First-principles data

1. vanadium aluminum carbide (V<sub>2</sub>AlC) (P6<sub>3</sub>/mmc, hexagonal), Os<sub>i</sub> migration: DFT (r2SCAN) magnetic moment of Os in the lowest-energy state 0 μB, relaxation volume in the lowest-energy state 17.3 Å^3, shortest Os–Al interatomic distance in the most stable configuration 2.26 angstrom, shortest Os–V interatomic distance in the most stable configuration 2.48 angstrom